Computed values

compound, space group, case, functional, remark, result
reaction Rh(CH2CHCHCH2)(Cp)* → Rh(Cp)* + CH2CHCHCH2* on Rh(111) precovered with 1.9 (Cp) per nm², -, surface cell area 1.57 nm², r2SCAN+rVV10//rev-vdW-DF2, "the same calculation in rev-vdW-DF2 missed its lab check on clean surfaces' barriers; the barrier may be too high, as the path starts above the reactants' lowest state; DFT didn't follow the whole path; the slab's lower magnetic state isn't used; the clean surface's value is doubtful; it binds differently on the clean surface", "energy of the transition state less that on the clean surface, both relative to the gas 1.79 eV"
rhodium silicide (RhSi), No. 62, "added Ir atom, occupying a Rh site after displacing its Rh atom", r2SCAN meta-GGA, -, Bader charge of Ir -1.51 e; magnetic moment of Ir 0 μB; relaxation volume 21.0 Å³; shortest Ir-Si distance 2.40 Å; shortest Ir-Rh distance 2.84 Å
"Co interstitial in hydrogenated amorphous silicon carbonitride (a-SiCN:H, 21 at.% H)", -, "in the 0 charge state, mean over the most stable site of each cell", PBEsol on r2SCAN geometries, not checked against measurements; the glass is a bond-switching model; the guest binds to a flaw of the glass in some cells; the glass settled further in some cells, solution energy (against bulk Co) 1.00 eV; solution energy (against a free Co atom) -4.82 eV
gallium nitride (GaN), -, "complex formed by Si replacing Ga and Al replacing Ga, charge +1, Cs symmetry, local vibrational mode: the 5th highest of 9 found about its light atoms, shared by the defect's Al and Si, in a phonon gap", r2SCAN meta-GGA, further local modes may be missing, "share of the mode's kinetic energy (on the defect's Al) 0.31; share of the mode's kinetic energy (on the defect's Si) 0.25; share of the mode's kinetic energy (on an N 1.78 Å from the defect's Si, the highest in share of 3 such) 0.06; share of the mode's kinetic energy (on an N 1.78 Å from the defect's Si, the 2nd highest in share of 3 such) 0.06; share of the mode's kinetic energy (on an N 1.78 Å from the defect's Si, the 3rd highest in share of 3 such) 0.06; share of the mode's kinetic energy (on an N 1.79 Å from the defect's Si) 0.04"